Task: estimate the RPBE ΔSCF on r²SCAN+rVV10 geometries result for an F atom (in F2S; bonded to S; one of 2 alike) of reacted SF4 (split into F2OS (with O from the slab, on Ir) and 2 × F (on Ir)) on Ir(111), with a quarter layer of O in fcc hollows (2×2) (coverage 0.98 per nm²) (remark: not checked against measurements; other products may be lower).
Answer: ΔEB(F 1s) + Φ(adsorbate-free surface), relative to the average over 4 F bonded to S in gaseous SF₄ -2.43 eV

Q: What does harmonic transition-state theory on optB88-vdW//rev-vdW-DF2 give for SiH₃CH₃(ads) → CH₃(ads) + SiH₃(ads) on the Si-terminated (110) surface of Mo₃Si at a PF₃ precoverage of 3.7 nm⁻² (slab cell with a surface area of 1.35 nm²) (remark: the same calculation in rev-vdW-DF2 missed its lab check on clean surfaces' barriers; the layer rearranges into a higher form than its reference, and a lower one may exist)?
A: The log10 kf(200 °C) in s⁻¹ is -0.1, the log10 kf(300 °C) in s⁻¹ is 2.1, the log10 kf(400 °C) in s⁻¹ is 3.7, the log10 of the backward rate constant in site⁻¹ s⁻¹ at 300 °C and unit coverages is 4.9 and the decadic logarithm of the reactive sticking coefficient at 300 °C in the absence of blocking by the layer is -8.0.

Q: What does RPBE//rev-vdW-DF2 give for cod adsorbed on Al/Cu-terminated η2-CuAl(001) (axes b < c < a) (cod: 1,5-cyclooctadiene) (remark: the same calculation in rev-vdW-DF2 missed its lab check)?
A: The chemisorption or physisorption energy (negative if bound) is -0.26 eV and the ΔE_form (ref. CH₄(g) and H₂(g)) is 9.03 eV.

Task: estimate the HSE06 on r²SCAN geometries result for an In atom (bonded to 6 O; 3.93 Å from the defect) at an O vacancy (charge 0; the missing O was bonded to 1 Ga and 2 Zn; nearest metals Zn at 1.6 Å, Ga at 1.6 Å, Zn at 2.1 Å, Zn at 3.3 Å and Ga at 3.3 Å) in amorphous In-Ga-Zn-O (In:Ga:Zn = 1:1:2) (remark: such values missed their lab check, which had only other elements; a learned potential made the glass; includes a lasting rearrangement of the glass; the sign means little, as η is near 1).
Answer: C_Q(¹¹⁵In) -147 MHz

Task: estimate the r²SCAN+rVV10 result for Pd(111) + 11.4 Cl/nm² (adsorbed on the bare surface) (0.79 nm² slab cell) (remark: a rebuilt layer, which a real surface needn't reach; from a provisional projection; its electronic state is in doubt; r2SCAN+rVV10's magnetism here may be an artefact).
Answer: mean ICOHP per Cl-Pd bond, added Cl with 2 Pd neighbors -2.23 eV and average Cl–Pd ICOBI of added Cl atoms coordinated to 2 Pd 0.37

Task: estimate the LAK on r²SCAN geometries result for an In atom (bonded to 5 O; 3.32 Å from the defect) at an O vacancy with one H 2.9 Å away (charge -1; as H on metal; the missing O was bonded to 1 In, 1 Ga and 2 Zn; the metals nearest to the vacant site are Ga at 1.7 Å, In at 1.9 Å, Zn at 2.2 Å, Zn at 2.3 Å and In at 3.6 Å) in amorphous In-Ga-Zn oxide (In:Ga:Zn = 3:2:1) (remark: such values missed their lab check, which had only other elements; a learned potential made the glass; it may ionize in a larger cell; metals trap two of the electrons, and in HSE06 such forms are almost never as stable as charge +1).
Answer: C_Q(¹¹⁵In) -156 MHz

Task: estimate the collision-limit rate theory on r²SCAN-D4//ωB97X-D3(BJ) result for the gas-phase protolysis Ir(acac)(cod) + HN(CH3)2 → Ir(N(CH3)2)(cod) + Hacac (Hacac: acetylacetone (enol), acac: acetylacetonate, cod: 1,5-cyclooctadiene) (remark: the same calculation in ωB97M-V missed its lab check on rates; no saddle was found, and the real rate may be far lower).
Answer: upper bound on log10 k_HPL at 100 °C (k in cm³/molecule/s) -30.2, upper bound on log10 k_HPL at 200 °C (k in cm³/molecule/s) -25.5, upper bound on log10 k_HPL at 300 °C (k in cm³/molecule/s) -22.4 and upper bound on log10 k_HPL at 400 °C (k in cm³/molecule/s) -20.2

Q: What does BEEF-vdW on rev-vdW-DF2 geometries give for an ordered monolayer of the carboxylic acid C9H18O2 (R-COOH → RCOO* + ½ H2, R = octyl) on bare WC(0001), ending in W (Γ = 3.9 molecules nm⁻², 2/cell) (remark: not checked against measurements)?
A: The bare-surface work function Φ0 is 5.11 eV.

Q: What does r²SCAN+rVV10 give for B_As in Al₂AsSb (space group P4̄m2, No. 115) (chemically ordered alloy)?
A: The distance between B and its nearest neighbor Al in the -1 charge state is 2.14 angstrom and the Δr(B) from the lattice site, q = -1 is 0.06 angstrom.

Q: What does rev-vdW-DF2 give for dissociation of adsorbed C₂H₅ into C₂H₄* and H* on Al-terminated Ni₂Al₃(101̄1) (remark: not checked against measurements)?
A: The ΔE_rxn (species adsorbed separately) is -0.20 eV.

Q: What does r2SCAN meta-GGA give for a Ga atom (bonded to 5 O; 3.47 Å from the defect) at an O vacancy (charge 0; the missing O was bonded to 1 Ga and 2 Zn; nearest metals Ga at 1.5 Å, Zn at 1.5 Å, Zn at 2.1 Å, Ga at 3.2 Å and Zn at 3.4 Å) in a-Ga-Zn-O (cation ratio Ga:Zn = 1:2) (remark: such values missed their lab check; a learned potential made the glass)?
A: The quadrupole interaction constant C_Q of the ⁷¹Ga nucleus is 26.1 MHz and the η (EFG) is 0.87.

Task: estimate the r²SCAN+rVV10 result for the ligand transfer Cl* + H(Me2amd) → Me2amd* + HCl (Me2amd = N,N'-dimethylacetamidinate), which hands Me2amd to a top Hf atom (originally bonded to 4 O and 3 Cl) on chlorinated (1̄11)-oriented slab of monoclinic HfO₂ with 9.2 × 10¹⁴ chlorine atoms per cm² (1.31 nm² slab cell) (remark: not checked against measurements; includes the strain of a crowded layer).
Answer: adsorption energy of the unreacted molecule (negative = exothermic) -0.48 eV and E_rxn for the most stable form of the surface found, isolated reactants to isolated products 1.02 eV

Q: What does LAK on r²SCAN geometries give for an O atom (bonded to 3 In; 2.78 Å from the defect) at an O vacancy holding two H (charge +2; as one H on metal and a hydroxyl; the missing O was bonded to 4 In; nearest metals In at 2.1 Å, In at 2.3 Å, In at 2.5 Å, In at 2.6 Å and Ga at 3.3 Å) in amorphous In-Ga-Zn-O (In:Ga:Zn = 4:1:1) (remark: such values missed their lab check; a learned potential made the glass)?
A: The electric quadrupole coupling constant C_Q of the O-17 nucleus is 4.96 MHz.

Q: What does ωB97M-V/SMD//B3LYP-D4 give for the aqueous cleavage of the Sc-O bond of ScCl2(H2O)-OSc(OH)2(H2O) (a cluster model of Sc2O3) by H2O2 (keeping its O-O bond) (3 further explicit waters, etchant at 1 mol/L, an alternative to the lowest path found, a path on which the metal first binds the new group) (remark: this method missed its lab check; the metal has fewer neighbors than in many solids, so may react far more easily than its film; the metal may hold too few waters; ωB97M-V's barriers on metals are below measured ones; forms with a further bridge, which can be much lower, were left out)?
A: The free energy of activation ΔG_act (25 °C, max. rise from reactants or any prior minimum) is 62.8 kJ mol⁻¹.

Q: What does ωB97X-D3(BJ) give for the gas-phase protolysis Rh(hfac)(CO)2 + (CH3)3CNH2 → Rh((CH3)3CNH)(CO)2 + Hhfac (Hhfac: hexafluoroacetylacetone (enol), hfac: hexafluoroacetylacetonate)?
A: The r(Rh–N) for the bond formed in the first product is 1.91 angstrom, the Mayer bond order (MBO) of the newly formed Rh–N bond in the first product is 0.88, the charge on Rh in the first product from Hirshfeld population analysis is 0.22 e, the length of the newly formed H–O bond in the second product is 0.99 angstrom and the BO_Mayer(H–O) of the new bond in product 2 is 0.88.

Q: What does RPBE+D4 give for diffusion of the interstitial C along the coincidence interface of Al-terminated θ-CuAl2(001) with two sheets of graphene (3:20 surface unit cell match, twist angle 15°, graphene strain 3.5% and -0.4%) (remark: the same calculation in r2SCAN missed its lab check; an idealized interface; its electronic state is unsure; its dispersion energy is unsure)?
A: The migration barrier along [010] is 1.09 eV, the migration barrier along [1̄00] is 1.09 eV, the excess migration barrier over bulk for the easiest direction is 0.23 eV and the migration barrier in the easiest direction minus the bulk's, plus the segregation energy is 0.26 eV.